{"formula": "YAuTe2", "sg": "R-3m", "xc": "r²SCAN+rVV10", "volume per atom [Å³/atom]": 36.6}
{"formula": "Si: silicon with 4 Si added, in charge state +2, structure f077d5", "xc": "Our DFT code (PBEsol)", "E − E_start [eV]": 0.22}
{"formula": "Mg2GeSe4 (100)", "sg": "I-4", "xc": "HSE06, with the vacuum from r²SCAN+rVV10", "ionization energy of the lowest-energy surface (HSE06) [eV]": 7.78, "E_vac − EC (HSE06) [eV]": 5.17}
{"formula": "YThRu2", "sg": "Pm-3m", "xc": "r²SCAN+rVV10", "calculated E_gap [eV]": 0.00}
{"formula": "zinc silicate phase II", "experiment": "Zn2SiO4 (willemite, R-3): density = 3.9 g/cm³", "xc": "r2SCAN", "density [g/cm³]": 4.67, "energy above the convex hull of competing phases [meV per atom]": 15, "energy of cohesion [eV/atom]": 4.96}
{"formula": "SiC: 4H-SiC with 3 C added and 1 Si removed, structure 1ddd65", "xc": "r2SCAN", "E − E_start [eV]": -5.16}
{"formula": "Sc4C2PI", "sg": "R-3m", "xc": "a learned potential, on slabs that it relaxed and DFT didn't", "Wulff area fraction of the main facet family from slabs relaxed with a machine-learning potential but not with DFT [%]": 56, "equilibrium morphology elongation (slabs optimised with an ML potential, not with DFT)": 1, "Wulff particle sphericity Ψ (surface slabs relaxed by a machine-learning force field, not DFT)": 0.69}
{"formula": "BaPtGa", "sg": "P2_13", "xc": "PBEsol", "magnetization M [μB/atom]": 0.00}
{"formula": "SnSe, doped with 10^20.03 cm⁻³ Na, grown at 575 °C with anion share 1", "xc": "Our DFT code (r²SCAN)", "base-10 logarithm of the hole concentration per cm³": 20.26, "log10 of the compensating charge density in e/cm³": 15.33, "log₁₀(solubility/cm⁻³)": 20.50, "dopant supersaturation [eV]": -0.158}
{"formula": "Cs4Mo3O10(OH)2", "sg": "P-1", "xc": "r2SCAN", "formation enthalpy [eV/atom]": -2.07}
{"formula": "Ag(100)|NiO|NiO|MgO at +0.6% strain", "xc": "VASP (PBE+U)", "φ [eV]": 2.94, "energy of ordering [meV]": 48.5, "ideal work of adhesion [J/m^2]": 0.468}
{"formula": "⅔ NC + ⅓ As on the C face of 3C-SiC(111) at −3% strain", "xc": "Our DFT code (LDA)", "remark": "counted from the hydrogen-terminated face", "induced surface stress Δσs [N/m]": -5.54}